Computed values

* ordered PbZr0.5Ti0.5O3 [P4mm]: DFT-HSE06 calculated band gap 3.1 eV
* ScGaGe [P63/mmc]: DFT-PBE density of states within about 0.2 eV of the Fermi level 0.579 states/eV per atom
* Ba3SnTi2O9 [P4/mmm], under 16 GPa: PBE0 calculated band gap 4.1 eV
* CuPt-ordered In0.5Al0.5P, under 1 GPa: MS2 calculated band gap 1.6 eV; vs experimental value: In0.5Al0.5P (alloy, F-43m): smallest direct gap 2.61 eV (film, 6e+17 carriers per cm³, p-type cladding layer in laser structure, photoreflectance)